| formula | symmetry | functional | average QTAIM atomic volume of Co [Å³] | average QTAIM atomic volume of Al [Å³] | average QTAIM atomic volume of Ir [Å³] | average QTAIM atomic volume of O [Å³] |
|---|---|---|---|---|---|---|
| AlCoIrO$_{6}$ | P$\bar{3}$1c | r2SCAN+U | 8.6 | 3.1 | 10.3 | 11.3 |